r²SCAN+rVV10//rev-vdW-DF2 run on V4Zn5 in I4/mmm (remark: only collinear orders in a small cell were searched) finished: total magnetic moment per formula unit = 0.00 μB, largest atomic magnetic moment = 0.70 μB
rev-vdW-DF2 run on triclinic tetratitanium heptaoxide (Ti4O7) in P-1 (remark: open d shells are described poorly without a U; only collinear orders in a small cell were searched) finished: total magnetic moment per formula unit = 0.58 μB, largest atomic magnetic moment = 0.20 μB